compound, space group, system, functional, relative change in the (001) interplanar spacing [%]
RaLi2GeSe4, I-42m, -0.8% (001) biaxial strain, HSE, 0.876
Ge3Si2C, I-4m2, -0.5% biaxial strain in the (001) plane, r²SCAN, 0.355
InGa2P2As, I-4m2, +1.2% biaxial strain in the (001) plane, r²SCAN, -1.124
Sr2CuInO3S, P4/nmm, +1.6% biaxial strain in the (001) plane, HSE, -1.532
La2O2Se, I4/mmm, -0.5% (001) biaxial strain, r²SCAN, 0.288
Ga2AgNaTe4, I-4, -0.75% (001) biaxial strain, HSE, 1.122
Ga3P2As, I-4m2, -1% (001) biaxial strain, r²SCAN, 0.859
Mg5S4Te, I-4m2, +2% biaxial strain in the (001) plane, r²SCAN, -3.184
Hf3Te2, I4/mmm, -0.75% (001) biaxial strain, r2SCAN+D3(BJ), 0.396
Tl2MgSiSe4, I-42m, +1% (001) biaxial strain, HSE, -0.325
Zn2CdS3, I-4m2, +1.5% (001) biaxial strain, r²SCAN, -1.912
AuPt5, P4/mmm, -2.4% (001) biaxial strain, r²SCAN, 3.576
Ta2CrIr, P4/mmm, -2.4% biaxial strain in the (001) plane, r²SCAN, 3.093
CdLi2I4, P-42m, +1.2% (001) biaxial strain, r²SCAN, -1.593
ordered Ge0.125Si0.875, P-4m2, +3% (001) biaxial strain, r²SCAN, -2.211
Ga3AgBa, I4mm, +1.6% (001) biaxial strain, r²SCAN, -1.454